Computed values

1. lithium thallium protactinium selenide LiTl4Pa3Se8 (space group R-3m): r²SCAN+rVV10 ΔHf -1.2 eV atom⁻¹
2. Ba2YGeS5 (space group Cmc21): r²SCAN+rVV10 ΔHf -1.9 eV atom⁻¹
3. Sc6Mg5Sb (space group Cmmm): r2SCAN ΔHf -0.2 eV atom⁻¹
4. lanthanum yttrium boride LaYB12 (space group Fm-3m): r2SCAN ΔHf -0.5 eV atom⁻¹
5. C12H13N5O5 (space group P2_1): r²SCAN+rVV10 ΔHf -0.4 eV atom⁻¹
6. sodium cadmium sulfate (space group C2/c): r2SCAN ΔHf -1.8 eV atom⁻¹
7. Mg-Pt-Al compound Mg4Pt15Al (space group P4/mmm): r2SCAN ΔHf -0.6 eV atom⁻¹
8. Tl2BiNpO6 (space group Fm-3m): r2SCAN ΔHf -1.8 eV atom⁻¹
9. Ca-Ir-In compound CaIr6In6 (space group Immm): r2SCAN ΔHf -0.3 eV atom⁻¹
10. Y-Co-Rh-Ga compound YCoRh2Ga4 (space group R-3m): r2SCAN ΔHf -0.6 eV atom⁻¹
11. Ca-Ir-Zn compound Ca4IrZn3 (space group Pmm2): r2SCAN ΔHf -0.3 eV atom⁻¹
12. La-Pd-Zn compound LaPd2Zn (space group R-3m): r2SCAN ΔHf -0.8 eV atom⁻¹